Simulation summary

Formula & Case & Method & Remark & Result \\
\hline
tetragonal (P4mm) BaTiO3(001) sandwiched between short-circuited Ir(001) electrodes & 16 cation planes thick, ending in TiO2 below and BaO above, fcc Ir strained to fit the film, abrupt single-domain model, at the bottom electrode & PBEsol on r2SCAN+rVV10 geometries & the same calculation in r2SCAN+rVV10 missed its lab check; carriers spilled into the film in r2SCAN+rVV10, so barriers and fields reflect a pinned band edge, not the interface; includes any change in the interface's bonding & ferroelectric modulation of the electron barrier height (polarisation away from minus towards the electrode) 0.55 eV \\
parallel-plate capacitor of wurtzite-type Al0.67Sc0.33N(0001) with both Pt(111) plates grounded & monodomain ferroelectric 10 cation layers thick, fcc Pt strained to be commensurate with it, less abundant cation ordered into zigzag chains, sharp interfaces & PBEsol with a finer k-mesh on r2SCAN+rVV10 geometries & the same calculation in r2SCAN+rVV10 missed its lab check; includes any change in the interface's bonding & ferroelectric modulation of the electron barrier height (polarisation away from minus towards the electrode) -0.30 eV \\
metal-ferroelectric-metal stack of (001)-oriented Pca2_1 Hf0.5Zr0.5O2 and Ir(001) electrodes at zero bias & single-domain ordered-alloy film of 8 cation layers, abrupt interfaces, fcc-Ir coherently strained to the film, cubic fluorite as the polarization reference & PBEsol with a finer k-mesh on r2SCAN+rVV10 geometries & the same calculation in r2SCAN+rVV10 missed its lab check; the electrode is strained by up to 7.4%; an electrode reconstructed; includes any change in the interface's bonding & ferroelectric modulation of the electron barrier height (polarisation away from minus towards the electrode) -0.43 eV \\
a shorted capacitor of tetragonal (P4mm) KNbO3 (001) between Pt(001) electrodes & 17 cation planes thick, ending in KO, fcc Pt strained to fit the film, abrupt single-domain model & RPBE on r2SCAN+rVV10 geometries & the same calculation in r2SCAN+rVV10 missed its lab check; a band edge may be pinned at the Fermi level; includes any change in the interface's bonding & ferroelectric modulation of the electron barrier height (polarisation away from minus towards the electrode) 0.78 eV \\
wurtzite-type Ga0.67Sc0.33N(0001) capacitor with N-terminated TiN(111) electrodes at zero bias & 8-cation-plane alloy slab with ordered zigzag chains of the minor cation, TiN in the NaCl structure epitaxially strained to the slab, atomically abrupt contacts, no domain walls & r2SCAN+rVV10 & this method missed its lab check; includes any change in the interface's bonding & ferroelectric modulation of the electron barrier height (polarisation away from minus towards the electrode) 0.61 eV; electron barrier for polarization away from the electrode minus that for polarization toward it, with the difference scaled to a thick film 0.64 eV; effective screening length 0.025 Å \\
short-circuited SrRuO3/BaTiO3/SrRuO3 (001) capacitor with a tetragonal P4mm film and RuO2-terminated electrodes & film: 13 cation layers, termination: BaO, electrodes: SrRuO3 (cubic perovskite) strained to the film, model: abrupt single-domain & RPBE on r2SCAN+rVV10 geometries & the same calculation in r2SCAN+rVV10 missed its lab check; sensitive to spin; a band edge may be pinned at the Fermi level; includes any change in the interface's bonding & ferroelectric modulation of the electron barrier height (polarisation away from minus towards the electrode) 0.52 eV \\
a shorted capacitor of tetragonal (P4mm) BaTiO3 (001) between Fe(001) electrodes & 17 cation planes thick, ending in BaO, bcc Fe strained to fit the film, abrupt single-domain model & PBEsol with a finer k-mesh on r2SCAN+rVV10 geometries & the same calculation in r2SCAN+rVV10 missed its lab check; sensitive to the k-mesh; carriers spilled into the film in r2SCAN+rVV10, so barriers and fields reflect a pinned band edge, not the interface; includes any change in the interface's bonding & ferroelectric modulation of the electron barrier height (polarisation away from minus towards the electrode) 0.07 eV \\
MFM capacitor at V = 0 (film: Pca21 Hf0.5Zr0.5O2 (001), both electrodes: Mo (110)) & 8 cation planes thick, ordered alloy, bcc Mo strained to fit the film, abrupt single-domain model, polarization counted from cubic fluorite, with Nb in place of all the outermost cations and 1/2 O added for each outermost cation at its top interface, at the bottom electrode & TASK on r2SCAN+rVV10 geometries & the same calculation in r2SCAN+rVV10 missed its lab check; includes any change in the interface's bonding & ferroelectric modulation of the electron barrier height (polarisation away from minus towards the electrode) 0.22 eV \\
a shorted capacitor of tetragonal (P4mm) PbTiO3 (001) between Pt(001) electrodes & 17 cation planes thick, ending in PbO, fcc Pt strained to fit the film, abrupt single-domain model & RPBE on r2SCAN+rVV10 geometries & the same calculation in r2SCAN+rVV10 missed its lab check; includes any change in the interface's bonding & ferroelectric modulation of the electron barrier height (polarisation away from minus towards the electrode) 0.40 eV \\
MFM capacitor at V = 0 (film: Pca21 Hf0.5Zr0.5O2 (111), both electrodes: Ru (0001)) & 6 cation planes thick, ordered alloy, hcp Ru strained to fit the film, abrupt single-domain model, polarization counted from cubic fluorite, with 1 O removed for each outermost cation at its top interface, at the bottom electrode & TASK on r2SCAN+rVV10 geometries & the same calculation in r2SCAN+rVV10 missed its lab check; includes any change in the interface's bonding & ferroelectric modulation of the electron barrier height (polarisation away from minus towards the electrode) -0.26 eV \\
wurtzite-type Al0.75Sc0.25N(0001) capacitor with Ta-terminated TaN(111) electrodes at zero bias & 8-cation-plane alloy slab with ordered zigzag chains of the minor cation, TaN in the NaCl structure epitaxially strained to the slab, atomically abrupt contacts, no domain walls & TASK on r2SCAN+rVV10 geometries & the same calculation in r2SCAN+rVV10 missed its lab check; an electrode reconstructed; includes any change in the interface's bonding & ferroelectric modulation of the electron barrier height (polarisation away from minus towards the electrode) -0.30 eV \\
shorted capacitor of polar (Pca21) Hf0.5Zr0.5O2 (001) on W(110) and under Mo(110) & 8 cation planes thick, ordered alloy, bcc W and bcc Mo strained to fit the film, abrupt single-domain model, polarization counted from cubic fluorite, at the top electrode & PBEsol on r2SCAN+rVV10 geometries & the same calculation in r2SCAN+rVV10 missed its lab check; sensitive to the k-mesh; includes any change in the interface's bonding & ferroelectric modulation of the electron barrier height (polarisation away from minus towards the electrode) 0.25 eV \\